Calculated properties

According to HSE06 + SOC, free holes in barium bismuth oxide (Ba3Bi2O8) (R-3m) has a peak thermoelectric power factor per relaxation time at 300 K for a thermopower magnitude of 100 μV/K or more of 7.1 ×10¹⁰ W/(m K² s).
At the r2SCAN + SOC level, free holes in hafnium silicon selenide (P4/nmm) (remark: The undoped crystal's own electrons and holes change the coefficient by 10 μV/K or more up to 10²¹ per cm³ at 300 K, up to 10²¹ at 600 K and up to 10²¹ at 900 K, and the second set's often at heavier doping and lower temperature too. Those values, of which some even have their sign reversed, hang on the overlap, and on giving electrons and holes the same relaxation time. r2SCAN can close a real gap. HSE06 gives these bands no gap) shows a largest ratio of power factor to scattering time at 600 K of 0.53 ×10¹⁰ W/(m K² s).
At the r2SCAN + SOC level, free holes in strontium lanthanum gallium oxide (SrLaGa3O7) (Cmm2) shows a largest ratio of power factor to scattering time at 600 K of 12 ×10¹⁰ W/(m K² s) and a largest ratio of power factor to scattering time at 900 K of 13 ×10¹⁰ W/(m K² s).
According to r2SCAN + SOC, free holes in orthorhombic perovskite calcium zirconate has a largest ratio of power factor to scattering time at 300 K of 21 ×10¹⁰ W/(m K² s).
According to HSE06 + SOC, electrons in the conduction band of antimony telluride (P-3m1) has a largest ratio of power factor to scattering time at 900 K of 92 ×10¹⁰ W/(m K² s).
According to r2SCAN + SOC, holes in Sn4SeS3 (Pm) (remark: The undoped crystal's own electrons and holes change the coefficient by 10 μV/K or more up to 10¹⁸ per cm³ at 900 K, and the second set's often at heavier doping and lower temperature too. Those values hang on the gap, and on giving electrons and holes the same relaxation time. r2SCAN usually makes a gap too narrow. HSE06 gives these bands a gap of 0.99 eV) has a largest ratio of power factor to scattering time at 600 K of 18 ×10¹⁰ W/(m K² s).
At the HSE06 + SOC level, electrons in the conduction band of rubidium arsenide (Rb2As3) (Fmmm) shows a largest ratio of power factor to scattering time at 300 K of 12 ×10¹⁰ W/(m K² s), a largest ratio of power factor to scattering time at 600 K of 26 ×10¹⁰ W/(m K² s) and a largest ratio of power factor to scattering time at 900 K of 35 ×10¹⁰ W/(m K² s).
According to HSE06 + SOC, free holes in In2P2O7 (P2_1/c) (remark: The holes are so heavy that they may hop rather than move in bands, which the calculation assumes) has a largest ratio of power factor to scattering time at 600 K of 11 ×10¹⁰ W/(m K² s) and a largest ratio of power factor to scattering time at 900 K of 13 ×10¹⁰ W/(m K² s).
According to r2SCAN + SOC, free holes in Sn3As2Te2S4 (R-3m) (remark: The undoped crystal's own electrons and holes change the coefficient by 10 μV/K or more up to 10¹⁸ per cm³ at 300 K, up to 10¹⁹ at 600 K and up to 10²⁰ at 900 K, and the second set's often at heavier doping and lower temperature too. Those values hang on the gap, and on giving electrons and holes the same relaxation time. r2SCAN usually makes a gap too narrow. HSE06 gives these bands a gap of 0.18 eV) has a largest ratio of power factor to scattering time at 300 K of 16 ×10¹⁰ W/(m K² s), a largest ratio of power factor to scattering time at 600 K of 42 ×10¹⁰ W/(m K² s) and a largest ratio of power factor to scattering time at 900 K of 57 ×10¹⁰ W/(m K² s).
According to HSE06 + SOC, holes in Sr2InTaO6 (P21/c) has a largest ratio of power factor to scattering time at 300 K of 27 ×10¹⁰ W/(m K² s), a largest ratio of power factor to scattering time at 600 K of 33 ×10¹⁰ W/(m K² s) and a largest ratio of power factor to scattering time at 900 K of 34 ×10¹⁰ W/(m K² s).
According to HSE06 + SOC, electrons in the conduction band of ordered Ba0.8Sr0.2Te (R-3m) has a peak thermoelectric power factor per relaxation time at 900 K for a thermopower magnitude of 100 μV/K or more of 39 ×10¹⁰ W/(m K² s).
At the HSE06 + SOC level, free holes in indium fluoride (R-3c) shows a largest ratio of power factor to scattering time at 600 K of 38 ×10¹⁰ W/(m K² s) and a largest ratio of power factor to scattering time at 900 K of 35 ×10¹⁰ W/(m K² s).
According to r2SCAN + SOC, free holes in D024 HfPt3 (remark: The undoped crystal's own electrons and holes change the coefficient by 10 μV/K or more up to 10²⁰ per cm³ at 300 K, up to 10²¹ at 600 K and up to 10²¹ at 900 K, and the second set's often at heavier doping and lower temperature too. Those values, of which some even have their sign reversed, hang on the overlap, and on giving electrons and holes the same relaxation time) has a largest ratio of power factor to scattering time at 300 K of 1.6 ×10¹⁰ W/(m K² s).
At the HSE06 + SOC level, holes in RbCu2Br3 (Cmcm) (remark: The holes are so heavy that they may hop rather than move in bands, which the calculation assumes) shows a largest ratio of power factor to scattering time at 300 K of 7.2 ×10¹⁰ W/(m K² s), a largest ratio of power factor to scattering time at 600 K of 10 ×10¹⁰ W/(m K² s) and a largest ratio of power factor to scattering time at 900 K of 11 ×10¹⁰ W/(m K² s).
At the HSE06 + SOC level, free holes in clinopyroxene CaZnGe2O6 (C2/c) shows a largest ratio of power factor to scattering time at 300 K of 10 ×10¹⁰ W/(m K² s), a largest ratio of power factor to scattering time at 600 K of 17 ×10¹⁰ W/(m K² s) and a largest ratio of power factor to scattering time at 900 K of 18 ×10¹⁰ W/(m K² s).
According to HSE06 + SOC, holes in CdZn4Se5 (R3m) has a peak thermoelectric power factor per relaxation time at 900 K for a thermopower magnitude of 100 μV/K or more of 18 ×10¹⁰ W/(m K² s).